Computed values

Within r2SCAN+rVV10//rev-vdW-DF2, AlCl on the (321) surface of molybdenum (remark: the same calculation in rev-vdW-DF2 missed its lab check on binding energies) is found to have a ΔG<sub>ads</sub> (harmonic approximation, 200 °C, 10 Pa) of -2.98 eV, a ΔG<sub>ads</sub> (harmonic approximation, 300 °C, 10 Pa) of -2.74 eV and a ΔG<sub>ads</sub> (harmonic approximation, 400 °C, 10 Pa) of -2.50 eV.